Simulation summary

| Compound | Space group | System | Method | Remark | Result | observed |
|---|---|---|---|---|---|---|
| BeHgSi2As4 | I-4 | - | HSE06 | - | formation enthalpy -0.14 eV per atom | - |
| SiO2 (silicon(IV) oxide) | Fd-3m | - | r2SCAN | - | magnetic moment per atom 0.00 μB per atom | - |
| ordered TiGe0.5Si1.5 | Pmmn | H(i) center | r2SCAN | - | interstitial hydrogen binding energy -1.10 eV; ΔV on adding one H atom 4.2 Å3; total magnetic moment of the cell with one extra H atom relative to the pristine cell 0.00 μ_B | - |
| BaPt2In3 | C2/m | - | r2SCAN | - | magnetic moment per atom 0.00 μB per atom | - |
| Lu2IrIn (111) surface | Fm-3m | - | r2SCAN | - | surface energy γ 1.01 J m⁻² | - |
| PrAuGa3 | I4mm | - | r2SCAN+rVV10 | - | ρ 9.14 g/cc; decomposition energy (negative if stable) -26 meV per atom; DOS at EF 0.22 per eV per atom | - |
| tetradymite-type Sb2Te2Se | R-3m | - | optB86b-vdW | - | magnetic moment per atom 0.00 μB per atom | - |
| Cu2HgIn2S5 | C2221 | - | HSE06+D3 | - | formation enthalpy -0.54 eV per atom | - |
| rutile tin(IV) oxide | P42/mnm | - | HSE06 | - | theoretical minimum direct energy gap 2.93 eV; ρ 6.94 g/cc; decomposition energy (negative if stable) -458 meV per atom | band gap 3.6 eV (n-type), density 6950 kg/m³ (tetragonal, 293 K) |
| Ba3SbI3 | I4132 | - | r2SCAN+rVV10 | - | ρ 4.44 g/cc; decomposition energy (negative if stable) 20 meV per atom; cohesion energy 3.81 eV per atom | - |
| Ba4AuSn11O16 (01-1) surface | P1 | - | r2SCAN | - | surface energy γ 0.37 J m⁻² | - |
| FeSi-type PtAl (100) surface | - | - | BEEF-vdW, on RPBE's structures | - | adsorption energy ΔE_H calculated with the BEEF-vdW functional 0.01 eV; BEEF-vdW-computed energy of adsorption for CO -1.04 eV; difference in adsorption energies (H minus CO) at the BEEF-vdW level 1.04 eV | - |
| Cu3VTe3Se (11-20) surface | R3m | against: InP | band alignment (HSE06, as a correction to r2SCAN+rVV10) | - | HSE06 conduction band offset relative to InP 0.63 eV; HSE06 hole injection barrier from InP -0.99 eV; minimum band offset relative to InP (HSE06) -0.99 eV | - |
| Zr2Ge (11-21) surface | P-62m | - | r2SCAN | - | surface energy γ 1.79 J m⁻² | - |
| Ba24CrSi7O40 | I-4m2 | (100) surface | r2SCAN | may be polar | surface energy γ 1.02 J m⁻² | - |
| Ta3GaC2 (10-10) surface | P63/mmc | - | r2SCAN | - | surface energy γ 2.13 J m⁻² | - |